Simulation summary

clean Mo(110), ordered monolayer of the phosphonic acid C18H39O3P (R-PO(OH)2 → RPO3H* + ½ H2, R = octadecyl), 4.77 molecules per square nanometre, with 1 in the computational cell / BEEF-vdW on rev-vdW-DF2 geometries (remark: not checked against measurements) / grafting energy per molecule from the vapour onto the ungrafted surface (favourable when negative): -3.53 eV / work function of the surface without the monolayer: 4.79 eV
bare (0001) surface of α-Al2O3, ordered monolayer of the thiol C8H18S (R-SH → RS* + H*, R = octyl, H* on a surface anion), 3.41 molecules per square nanometre, with 2 in the computational cell / rev-vdW-DF2 (remark: not checked against measurements) / grafting energy per molecule from the vapour onto the ungrafted surface (favourable when negative): -2.00 eV / reaction energy per unit area relative to the uncoated surface and gas-phase molecules (negative = favorable): -6.8 eV/nm²
β-Si3N4(0001) (6.0 OH/nm², 6.0 NH/nm²), ordered monolayer of the silanetriol C6H8O3Si (O-H* + R-Si(OH)3 → O-Si(OH)2R* + H2O, R = phenyl), 2 molecules per square nanometre, with 1 in the computational cell / rev-vdW-DF2 (remark: not checked against measurements; the silanes aren't cross-linked) / grafting energy per molecule from the vapour onto the ungrafted surface (favourable when negative): -0.97 eV / reaction energy per unit area relative to the uncoated surface and gas-phase molecules (negative = favorable): -1.9 eV/nm²
pristine anatase TiO2(101), ordered monolayer of the thiol C6H6S (R-SH → RS* + H*, R = phenyl, H* on a surface anion), 5.17 molecules per square nanometre, with 2 in the computational cell / BEEF-vdW on rev-vdW-DF2 geometries (remark: not checked against measurements) / grafting energy per molecule from the vapour onto the ungrafted surface (favourable when negative): -0.09 eV
clean Cu(100), ordered monolayer of the phosphonic acid C10H6F17O3P (R-PO(OH)2 → RPO3* + H2, R = 1H,1H,2H,2H-perfluorodecyl), 2.63 molecules per square nanometre, with 1 in the computational cell / r2SCAN+rVV10 on rev-vdW-DF2 geometries (remark: not checked against measurements) / grafting energy per molecule from the vapour onto the ungrafted surface (favourable when negative): -2.50 eV / work function of the surface without the monolayer: 4.66 eV
clean monoclinic WO3(001), ordered monolayer of the sulfonic acid C18H38O3S (R-SO3H → RSO3* + H*, R = octadecyl, H* on a surface anion), 1.84 molecules per square nanometre, with 1 in the computational cell / r2SCAN+rVV10 on rev-vdW-DF2 geometries (remark: not checked against measurements; protons moved, so the layer isn't quite the equation's product) / grafting energy per molecule from the vapour onto the ungrafted surface (favourable when negative): -2.72 eV
(0001) face of α-quartz (SiO2) carrying 9.7 geminal silanol groups per square nanometre, ordered monolayer of the silanetriol C8H20O3Si (O-H* + R-Si(OH)3 → O-Si(OH)2R* + H2O, R = octyl), 4.87 molecules per square nanometre, with 1 in the computational cell / BEEF-vdW on rev-vdW-DF2 geometries (remark: not checked against measurements; the silanes aren't cross-linked) / grafting energy per molecule from the vapour onto the ungrafted surface (favourable when negative): -0.75 eV
clean monoclinic HfO2(-111), ordered monolayer of the alcohol C12H26O (R-OH → RO* + H*, R = dodecyl, H* on a surface anion), 4.58 molecules per square nanometre, with 2 in the computational cell / BEEF-vdW on rev-vdW-DF2 geometries (remark: not checked against measurements; protons moved, so the layer isn't quite the equation's product) / grafting energy per molecule from the vapour onto the ungrafted surface (favourable when negative): -1.56 eV
bare W(110), ordered monolayer of the carboxylic acid C13H26O2 (R-COOH → RCOO* + ½ H2, R = dodecyl), 4.04 molecules per nm², 2 per cell / rev-vdW-DF2 (remark: not checked against measurements) / grafting energy per molecule from the vapour onto the ungrafted surface (favourable when negative): -3.07 eV / reaction energy per unit area relative to the uncoated surface and gas-phase molecules (negative = favorable): -12.4 eV/nm² / work function of the surface without the monolayer: 5.12 eV
bare Ru(0001), ordered monolayer of the thiol C11H24S (R-SH → RS* + ½ H2, R = undecyl), 3.97 molecules per nm², 1 per cell / rev-vdW-DF2 (remark: not checked against measurements) / grafting energy per molecule from the vapour onto the ungrafted surface (favourable when negative): -3.03 eV / reaction energy per unit area relative to the uncoated surface and gas-phase molecules (negative = favorable): -12.0 eV/nm² / work function of the surface without the monolayer: 5.34 eV
clean monoclinic ZrO2(-111), ordered monolayer of the sulfonic acid C12H26O3S (R-SO3H → RSO3* + H*, R = dodecyl, H* on a surface anion), 4.51 molecules per square nanometre, with 2 in the computational cell / rev-vdW-DF2 (remark: not checked against measurements) / grafting energy per molecule from the vapour onto the ungrafted surface (favourable when negative): -3.10 eV / reaction energy per unit area relative to the uncoated surface and gas-phase molecules (negative = favorable): -14.0 eV/nm²
unmodified TiN (100) surface, ordered monolayer of the amine C18H39N (R-NH2 → RNH2*, R = octadecyl), 4.48 molecules per square nanometre, with 2 in the computational cell / BEEF-vdW on rev-vdW-DF2 geometries (remark: not checked against measurements) / grafting energy per molecule from the vapour onto the ungrafted surface (favourable when negative): -1.74 eV / work function of the surface without the monolayer: 3.14 eV
clean Ir(111), ordered monolayer of the phosphonic acid C8H19O3P (R-PO(OH)2 → RPO3H* + ½ H2, R = octyl), 4.49 molecules per square nanometre, with 2 in the computational cell / optB88-vdW on rev-vdW-DF2 geometries (remark: not checked against measurements; a thicker slab probably binds a little more strongly) / grafting energy per molecule from the vapour onto the ungrafted surface (favourable when negative): -2.19 eV
clean Au(111), ordered monolayer of the thiol C12H10S (R-SH → RS* + ½ H2, R = biphenyl-4-yl), 3.92 molecules per square nanometre, with 2 in the computational cell / optB88-vdW on rev-vdW-DF2 geometries (remark: not checked against measurements; without the metal adatoms that real thiolates bind; without the herringbone reconstruction) / grafting energy per molecule from the vapour onto the ungrafted surface (favourable when negative): -1.38 eV
bare wurtzite ZnO(10-10), ordered monolayer of the thiol C8H18S (R-SH → RS* + H*, R = octyl, H* on a surface anion), 2.98 molecules per square nanometre, with 1 in the computational cell / rev-vdW-DF2 (remark: not checked against measurements) / grafting energy per molecule from the vapour onto the ungrafted surface (favourable when negative): -2.49 eV / reaction energy per unit area relative to the uncoated surface and gas-phase molecules (negative = favorable): -7.4 eV/nm²
unmodified Cu2O (111) surface, ordered monolayer of the phosphonic acid C4H11O3P (R-PO(OH)2 → RPO3H* + H*, R = butyl, H* on a surface anion), 3.23 molecules per square nanometre, with 1 in the computational cell / optB88-vdW on rev-vdW-DF2 geometries (remark: not checked against measurements; a non-stoichiometric surface may be more stable; includes a rearrangement of the surface) / grafting energy per molecule from the vapour onto the ungrafted surface (favourable when negative): -2.70 eV